Simulation summary

Formula	Space group	Case	Theory	Remark	Result	measured
trigonal HgMg5Se4Te2	P3m1	-	DFT-r2SCAN	-	shear modulus (VRH average) 15.19 GPa; VRH Young's modulus 40.97 GPa; elastic stiffness constant C11 66.60 GPa; elastic stiffness constant C12 36.78 GPa; elastic stiffness constant C13 31.33 GPa	-
InSnTe	R-3m	-	SevenNet-l3i5+D3(BJ) (machine-learned potential)	without LO-TO splitting	highest phonon wavenumber at q = 0 (without LO–TO splitting) 194 cm^-1	-
Ti4Mn3Ru	Pmmm	-0.8% biaxial strain in the (001) plane	DFT-r2SCAN	doubtful	net spin moment 0.27 μB/atom	-
rhombohedral La3Te4	R-3m	at the lattice parameters of La3Se4	optB88-vdW	-	electronic DOS in a window of about ±0.2 eV centered on the Fermi energy 0.320 states/eV per atom	-
tetragonal Re4Fe2CoNi3	P4mm	-	DFT-HSE06	-	theoretical electronic band gap 0.00 eV	-
orthorhombic HfTiVN4	Cmc2_1	-	HISS	-	theoretical electronic band gap 0.00 eV	-
tetragonal CoNi5Al	I4mm	-	revTPSS	-	theoretical electronic band gap 0.00 eV	-
trigonal Y3As2Bi	P-3m1	ordered P3m1 structure with 17% unlike-atom pairs	DFT (LDA)	doubtful: it includes the strain energy of another functional's geometry	E − E(P-3m1 order, 33% unlike pairs) -0.758 meV per atom	-
cubic MnPtPdCu	F-43m	-	AM05	not the ground state	theoretical electronic band gap 0.00 eV	-
monoclinic V2Sn3S10	C2/m	-	r2SCAN+D3(BJ)	-	S-site bond length averaged over the 3 nearest neighbours 2.493 Å	-
hexagonal Sc7P3	P6_3mc	-	DFT-HSE06	-	electronic DOS in a window of about ±0.4 eV centered on the Fermi energy 0.599 states/eV per atom	-
monoclinic In2Ga2SSe3	Pm	-	r2SCAN+rVV10	-	theoretical Eg^dir 1.148 eV	-
tetragonal Mn8Al	I4/mmm	-	DFT-r2SCAN	doubtful: it includes the strain energy of another functional's geometry	formation energy from the elements 0.22 eV atom⁻¹	-
rhombohedral Hg5SSeTe3	R3m	-	SOGGA	-	formation energy from the elements -0.12 eV atom⁻¹	-
orthorhombic CoAg5	Cmmm	-	DFT-r2SCAN	not the ground state	atomic volume 16.5 Å³ per atom	-
gamma-Cu3Sn	Fm-3m	-	DFT-r2SCAN	-	lattice constant a 6.088 Å; mass density 9.105 g cm⁻³; nearest-neighbor distance averaged over all atoms 2.636 Å	a = 6.117 Å (D0_3); Cu3Sn (orthorhombic Cu3Ti type, Pmmn): density = 8.9 g/cm³